When the Fm-3m PbTe(100)/Pnma SrGd2O4(001) interface is calculated with r²SCAN+rVV10, the work of separation is 0.645 J/m², the d_min (film–substrate) is 2.35 Å and the interface dipole is 0.624 eV. We ran r²SCAN+rVV10 on I41/amd HfSiO4(100) on F-43m InAs(110) and found that its work of separation is 0.899 J/m², its d_min (film–substrate) is 2.26 Å and its interface dipole is 0.0853 eV. We ran r²SCAN+rVV10 on the P4/mbm KAlF4(001)/I23 Bi12SiO20(100) interface and found that its work of separation is 0.326 J/m², its d_min (film–substrate) is 2.66 Å and its interface dipole is -0.644 eV. We ran r²SCAN+rVV10 on F-43m ZnS(110) on R-3m NaHoS2(0001), fit 4 and found that its work of separation is 0.244 J/m², its d_min (film–substrate) is 2.72 Å and its interface dipole is 0.495 eV. When the F-43m GaAs(110)/R3m BaTiO3(11-20) interface, coincidence cell 2 is calculated with r²SCAN+rVV10, the work of separation is 0.612 J/m², the d_min (film–substrate) is 1.80 Å and the interface dipole is 0.488 eV. When the Cmcm BaPd(010)/Fd-3m HfW2(110) interface is calculated with r²SCAN+rVV10, the work of separation is 2.10 J/m², the d_min (film–substrate) is 2.67 Å and the work function difference (BaPd minus HfW2) is -2.10 eV. We ran r²SCAN+rVV10 on the Fm-3m Cu(100)/Fm-3m ScAs(100) interface, coincidence cell 2 and found that its work of separation is 1.97 J/m², its d_min (film–substrate) is 2.33 Å and its work function difference (Cu minus ScAs) is 0.248 eV. We ran r²SCAN+rVV10 on the F-43m ZnTe(110)/R-3m RbTbSe2(10-14) interface and found that its work of separation is 0.398 J/m², its d_min (film–substrate) is 2.50 Å and its interface dipole is 1.08 eV.